Calculated properties

1. Cu3TiTe2S2 [Cmm2]: r2SCAN formation energy from the elements -0.58 eV atom⁻¹
2. CsIn(OH)4 [C2]: r2SCAN computed band gap E$_g$ 4.09 eV
3. Be$_3$Nb$_2$ [#43]: PBEsol ω$_{log}$ 24.1 meV, λ$_L$ (clean limit) 76 nm, ξ$_0$ (clean limit) 117 nm, relative width of the superconducting gap distribution on the Fermi surface 35 %, electron–phonon coupling constant times mean square phonon energy 593 meV²
4. Pb$_2$PoO$_6$Te [#4]: HSE06 computed min. direct gap 3.75 eV